[r2SCAN] wurtzite AlP, temperature: 600 K: lattice thermal conductivity = 39 W/(m K), isotopically pure lattice thermal conductivity = 39 W/(m K), lattice thermal conductivity in 100 nm grains = 20 W/(m K), lattice thermal diffusivity = 20 mm²/s, isochoric heat capacity = 1.91 MJ/(m³ K), heat capacity weighted anharmonic linewidth percent of frequency = 0.78
[r2SCAN] CuPtO2 [Pmna], temperature: 300 K: lattice thermal conductivity (a) = 56 W/(m K), lattice thermal conductivity (b) = 41 W/(m K), lattice thermal conductivity (c) = 54 W/(m K)
[r²SCAN+rVV10] ordered Ba0.5Sr0.5Te0.5Se0.5 [R3m], temperature: 600 K: lattice thermal conductivity (a) = 2.3 W/(m K), lattice thermal conductivity (b) = 2.3 W/(m K), lattice thermal conductivity (c) = 2.6 W/(m K)
[r²SCAN+rVV10] BeCdSn2As4 [I-4], at 300 K: lattice thermal conductivity (a) = 13 W/(m K), lattice thermal conductivity (b) = 13 W/(m K), lattice thermal conductivity (c) = 11 W/(m K)
[r2SCAN] CaTeO4 [Pbcn], at 300 K: lattice thermal conductivity (a) = 4.9 W/(m K), lattice thermal conductivity (b) = 4.2 W/(m K), lattice thermal conductivity (c) = 7.7 W/(m K)
[r²SCAN+U] Ti3V2O9 [C2/c], temperature: 300 K: lattice thermal conductivity (a) = 6.6 W/(m K), lattice thermal conductivity (b) = 6.3 W/(m K), lattice thermal conductivity (c) = 6.6 W/(m K)
[r2SCAN] YZnAsO [P4/nmm], temperature: 300 K: lattice thermal conductivity (a) = 6.5 W/(m K), lattice thermal conductivity (b) = 6.5 W/(m K), lattice thermal conductivity (c) = 3.0 W/(m K)
[r2SCAN] Li3NbO4 [Pmn21], at 600 K: lattice thermal conductivity = 5.8 W/(m K), isotopically pure lattice thermal conductivity = 5.8 W/(m K), lattice thermal conductivity in 100 nm grains = 4.5 W/(m K), lattice thermal diffusivity = 1.7 mm²/s, isochoric heat capacity = 3.38 MJ/(m³ K), heat capacity weighted anharmonic linewidth percent of frequency = 4.5